Simulation summary

## cubic Ti2FeRh (Fm-3m, No. 225)
r2SCAN meta-GGA results
interband contribution to ε_2 at 3 eV: 19
interband contribution to ε_2 at 5 eV: 12

## monoclinic K3NaTh2O6 (C2/c, No. 15)
r2SCAN meta-GGA results
CBM effective mass: 0.50 mₑ

## triclinic VSb4O12 (P1, No. 1)
r2SCAN+U results
magnetic moment per atom: 0.06 μ_B/atom

## trigonal BaNiIrO6 (P312, No. 149)
r2SCAN+U results
avg. Bader vol. (Ba): 25.8 Å3
avg. Bader vol. (Ni): 6.7 Å3
avg. Bader vol. (Ir): 10.9 Å3
avg. Bader vol. (O): 14.0 Å3

## tetragonal Ti5Co4Ag (P4/mmm, No. 123)
r2SCAN meta-GGA results
3d-projected local density of states at the Fermi level per eV per titanium atom: 0.85
3d-projected local density of states at the Fermi level per eV per cobalt atom: 0.20
4d-projected local density of states at the Fermi level per eV per silver atom: 0.067

## C16H28Co2N2O22P4 (P-1)
r2SCAN+rVV10 results
B/G: 2.23
speed of sound (longitudinal): 4.59 km s⁻¹
transverse wave speed c_T: 2.43 km s⁻¹
Debye sound velocity v_D: 2.72 km s⁻¹
Debye temperature: 388 K
minimum lattice thermal conductivity: 1.2 W/(m K)

## trigonal CaIrTeO6 (P-31c, No. 163)
r2SCAN meta-GGA results
iridium 5d occupation number per atom: 6.6
centre of gravity of the occupied Ir 5d states with respect to the top of the valence band: -3.37 eV
tellurium 5s occupation number per atom: 0.8
centre of gravity of the occupied Te 5s states with respect to the top of the valence band: -10.51 eV
tellurium 5p occupation number per atom: 1.3
centre of gravity of the occupied Te 5p states with respect to the top of the valence band: -6.85 eV

## Li3Zn2PtO6 (C2/m)
r2SCAN meta-GGA results
m(Pt): 0.26 Bohr magnetons